DFT results

| formula | space group | system | method | result |
|---|---|---|---|---|
| HfNbTe4 | P2/m | using the HfVTe4 cell parameters | GGA-PBE | density of states within about 0.2 eV of the Fermi level 0.587 states/eV per atom |
| TiNbCuAl5 | P4/mmm | +2% equibiaxial strain in (001), other strain components zero | GGA-PBEsol | density of states within about 0.2 eV of the Fermi level 0.797 states/eV per atom; energy relative to the unstrained cell 11.31 meV/atom; mean in-plane stress, positive in tension 5.722 GPa |